Simulation summary

Crystal, Case, Method, Remark, Shortest distance from the molecule's O to the surface's Cu [Å], Height of the precursor's Ru above the undisturbed layer's top heavy atom [Å], Net Bader charge of the adsorbed molecule [e]
pristine Cu(111), "tricarbonyl(trimethylenemethane)ruthenium adsorbed on a full inhibitor layer of 1,2,4-triazole (bound by triazole → C2H2N3* + ½ H2; 5.4 per nm²), less one molecule per cell,, 1.48 nm² supercell", r2SCAN+rVV10, "the inhibitors move aside, over an unknown barrier", 3.25, 2.1, -0.01